Calculations on LiTlS (space group #129) with r2SCAN+rVV10 yield a mean in-plane effective mass of holes m_h* of 0.67 m0.
Calculations on Zn2P2Se6 (space group P-31m) with r2SCAN+rVV10 yield a mean in-plane effective mass of holes m_h* of 0.42 m0.
With r2SCAN+rVV10, we obtain for InAlSe3 (space group Cmc21) a mean in-plane effective mass of holes m_h* of 1.62 m0.